Computed values

Q: What does PET-OMat-S (machine-learned potential) give for MoTiSi2 [R-3m] (remark: without LO-TO splitting)?
A: The highest-frequency Γ mode without LO–TO splitting is 384 cm^-1.